crystal  symmetry  method  average electron effective mass [m₀]
Sr2NF  R-3m  AM05  0.32
Al6P3SbAs2  C2, monoclinic  GGA-PBE  0.29
NaLi3I4  Pm-3m, cubic  GGA-PBEsol  0.29
SrCaSn2O6  Fm-3m, cubic  LDA  0.23